DFT-PBEsol predicts that tetragonal Cs2UO4(1 0 0) (I4/mmm, tetragonal) (8.7 Å thin film) has an ionization potential of 3.55 eV.
PBEsol+D3(BJ) predicts that an atomically thin sheet of monoclinic Sn3S4Se2 (C2/m, monoclinic) (layer count 1) has an ionization potential of 6.20 eV.
DFT-HSE06 gives cubic LaCrF6(0 0 1) (Fm-3m, cubic) (4.2 Å thin film) an ionization potential of 7.45 eV.
DFT-HSE06 gives layered antiperovskite Na4OI2(1 0 0) (4.6 Å thin film) an ionization potential of 5.25 eV.
DFT-PBEsol predicts that an atomically thin sheet of SnBiSbTe4 has an ionization potential of 4.96 eV.
r2SCAN+D3(BJ) predicts that an atomically thin sheet of rhombohedral Y2GeCl2 (R-3m, rhombohedral) (3 layers thick) has an ionization potential of 4.41 eV.
rVV10 gives an atomically thin sheet of monoclinic Nb3ReSe8 (Cm, monoclinic) (layer count 1) an ionization potential of 5.47 eV.
DFT-HSE06 gives laurionite-type BaHOCl(0 1 0) (4.8 Å thin film) an ionization potential of 6.96 eV.
HISS gives monoclinic Tl2Pb2Se3(1 1 0) (C2/m, monoclinic) (12.4 Å thin film) an ionization potential of 5.00 eV.
mTASK predicts that the (001) surface of CsInBr2 (C2/c) (16.7 Å film) has an ionization potential of 4.64 eV.
DFT-PBEsol predicts that a (001) film of Pb3S2Br2 (about 8 Å thick (on the ordered crystal's own axes), with Cl for the outermost Br) has an ionization potential of 5.45 eV.
SOGGA gives hexagonal NaBeP(11-20) (P63/mmc, hexagonal) (5.5 Å thin film) an ionization potential of 4.57 eV.
DFT-HSE06 gives the (110) surface of NaLiZnSe2 (C2/m) (7.6 Å film) an ionization potential of 5.89 eV.
HISS gives monoclinic ordered InP0.4As0.6(1 0 0) (C2, monoclinic) (14.2 Å thin film) an ionization potential of 5.06 eV.
DFT-PBEsol predicts that the (11-20) surface of HgZn3S4 (P3m1) (5.8 Å film) has an ionization potential of 6.08 eV.
PBEsol+U gives a (010) slab of ordered Mg0.5Hg0.5S (thickness ≈ 9 Å, indices referred to the ordered cell, Cd substituted for the outermost Hg) an ionization potential of 5.98 eV.
DFT-PBEsol predicts that tetragonal ordered Mg0.5Zn0.5O(0 0 1) (I41/amd, tetragonal) (4.3 Å thin film) has an ionization potential of 4.60 eV.
DFT-PBEsol predicts that the (100) surface of CuIrS2 (P2/m) (17.7 Å film) has an ionization potential of 3.85 eV.
DFT-PBEsol gives H substituting for F in a sheet of ZrP2O6F2 (1 in 6) (remark: doubtful) an ionization potential of 7.48 eV.
BEEF-vdW predicts that an atomically thin sheet of rhombohedral BaPb2C2O6F2 (R-3m, rhombohedral) (layer count 1) has an ionization potential of 5.46 eV.
r2SCAN+rVV10 predicts that alpha-Ga2O3(11-20) (R-3c, rhombohedral) (5.0 Å thin film) has an ionization potential of 7.21 eV.
DFT-PBEsol gives orthorhombic ZnTiN2(0 1 0) (Pna21, orthorhombic) (6.5 Å thin film) an ionization potential of 4.43 eV.
DFT-HSE06 gives monoclinic Y2O3(0 0 1) (22.5 Å thin film) an ionization potential of 3.17 eV.
MS-B86bl gives tetragonal ordered Si0.5Sn0.5(0 0 1) (P4322, tetragonal) (4.5 Å slab, dangling bonds saturated with H) an ionization potential of 5.53 eV.
mBEEF gives hexagonal LiBaBi(11-20) (P63/mmc, hexagonal) (9.9 Å thin film) an ionization potential of 3.29 eV.
BEEF-vdW predicts that orthorhombic MgZn2S2Se(1 0 0) (Imm2, orthorhombic) (9.7 Å thin film) has an ionization potential of 6.17 eV.
HISS predicts that trigonal ordered Cd0.25Zn0.75Se0.5Te0.5(11-20) (P3m1, trigonal) (4.2 Å thin film) has an ionization potential of 6.64 eV.
DFT-PBEsol gives the (11-20) surface of NiAs-type MgTe (P63/mmc) (8.4 Å film) an ionization potential of 5.78 eV.
r2SCAN+D3(BJ) predicts that full-Heusler Ba2AuSb(1 1 0) (14.3 Å thin film) has an ionization potential of 3.15 eV.
DFT-HSE06 gives the (010) surface of Pb2Sn2SeTe3 (C2/m) (8.9 Å film) an ionization potential of 4.71 eV.
In the lab, KF (Fm-3m) shows an ionisation energy of 10.44 eV (photoelectric threshold). DFT (LDA) predicts that B2 KF(1 1 0) (9.0 Å thin film) has an ionization potential of 5.80 eV.
DFT-PBEsol predicts that rhombohedral ZnAlAsS(11-20) (R3m, rhombohedral) (5.9 Å thin film) has an ionization potential of 5.62 eV.